Computed values

Crystal; Space group; System; Method; Result
W4Ge3Si5; Pm; neutral W vacancy (site 4 of 4), 24-atom cell; PBE; electronic DOS in a window of about ±0.4 eV centered on the Fermi energy 0.142 states/eV per atom
Fe2Co21B6; Fm-3m; -; AM05; "electronic DOS in a window of about ±0.4 eV centered on the Fermi energy 1.092 states/eV per atom; spin polarisation near the Fermi level -50.91 %; max. atomic spin moment ms 2.794 μB"